According to rVV10, F12MnSb2 (P-1, #2) has a net magnetic moment μ of 0.33 μB/atom.
At the PBE0@PBE level, a (100)-oriented AlB2N3 surface (I-4m2, #119) (4.1 Å film) shows an EA of 4.44 eV.
According to hybrid DFT (HSE06), a (110)-oriented zincblende gallium monoarsenide surface (4.0 Å film) has an EA of 3.39 eV. Measurements on it find an electron affinity of 4.07 eV (single crystal, (110) face, photoelectric threshold minus gap).
According to DFT (r2SCAN), a (11-20)-oriented AlO6ScY2 surface (P-6m2, #187) (7.1 Å film) has an ionization energy of 5.30 eV.
At the DFT (PBE) level, a P_Se center (site 2 of 2) in HfSSe (R3m, #160) (1 in 8) shows an a of 7.431 Å, a lattice constant c of 18.41 Å, an average distance from the dopant site to its 3 nearest neighbors of 2.595 Å and a volume change per atom of -1.188 %.
According to DFT (r2SCAN), copper thiogallate (R-3m, #166) has an a of 3.525 Å and a lattice constant c of 17.40 Å.
According to DFT (PBEsol), CoCuO4 (Cmmm) has an electronic DOS in a window of about ±0.4 eV centered on the Fermi energy of 0.748 states/eV per atom, a near-E_F spin polarization of -16.39 % and a maximum site-projected spin moment of 0.912 μ_B.
At the DFT (PBE) level, a (10-10)-oriented MnNiTe2 surface (P-3m1, #164) (7.0 Å film) shows a work function of 4.61 eV.
According to BLYP, a slab model of the (111) surface of gold (about 12 Å thick) has an electronic DOS in a window of about ±0.2 eV centered on the Fermi energy of 0.297 states/eV per atom.
At the PET-OMAD-S (machine-learned potential) level, a (11-20)-oriented dititanium carbide surface (R-3m, #166) (4.6 Å film) shows a γ_surf of 2.91 J/m2.
At the hybrid DFT (HSE06) level, a (11-20)-oriented C2Cs2Pd surface (P-3m1, #164) (5.8 Å film) shows a calculated band gap of 1.24 eV.
At the PBE+D3(BJ) level, cadmium(II) selenide (Fm-3m, #225) (remark: doubtful) shows an electronic DOS in a window of about ±0.2 eV centered on the Fermi energy of 0.174 states/eV per atom.
According to DFT (PBE), a (010)-oriented orthorhombic platinum monosilicide surface (Pnma, #62) (5.4 Å film) has a work function of 4.79 eV. When PtSi (Pnma) is measured, the work function is 4.97 eV.
According to DFT (LDA), AlGaIn2O6 (R3, #146) has an electron effective mass m* of 0.25 m_e.
At the DFT (PBEsol) level, the (100) surface of Ge5C (I-4m2) (7.5 Å film, hydrogen-capped) (remark: doubtful) shows an electronic DOS in a window of about ±0.2 eV centered on the Fermi energy of 0.030 states/eV per atom.
According to MACE-MPA-0 (machine-learned potential), IrNi2Pt2Al5 (Cm) has a Debye temperature Θ_D from the average sound velocity of 357.4 K.
At the DFT (LDA) level, the (010) surface of CSi2 (C2/m) (9.7 Å film) shows a work function of 4.77 eV.
According to PBE0+D3(BJ), an Y_Ca center in caesium calcium chloride (Cmmm, #65) (under -1.5% of biaxial strain in the (110) plane (on the ordered crystal's own axes), 25% Y) has a calculated maximum bandgap in the neighbourhood of the Fermi energy of 5.769 eV, a calculated highest occupied to lowest unoccupied eigenvalue gap of 1.352 eV, a net μ_spin per cell of 1 μ_B and a maximum site-projected spin moment of 0.422 μ_B.
According to DFT (PBE), B4CoFe2Ni (Pm, #6) (remark: doubtful: it includes the strain energy of another functional's geometry) has an E_f of -0.31 eV/atom.
At the HSE06@PBE level, a Se_S (q = 0) center in ordered AlSe0.75S0.25 (P3m1, #156) (32-atom cell) shows a calculated maximum bandgap in the neighbourhood of the Fermi energy of 1.823 eV and a calculated highest occupied to lowest unoccupied eigenvalue gap of 1.823 eV.
At the WC level, K2O7Zn6 (P42/mnm, #136) (remark: doubtful: it includes the strain energy of another functional's geometry) shows an E_f of -1.43 eV/atom.
According to DFT (PBE), AgCl4Cs2Li (P4mm, #99) has a calculated band gap of 2.58 eV.
At the DFT (LDA) level, Ge2MgO4Zn (Pm, #6) shows a calculated band gap of 1.78 eV.
At the MEAM (force field) level, a (001)-oriented FeSi-type AlPt surface (9.7 Å film) shows a γ_surf of 1.40 J/m2.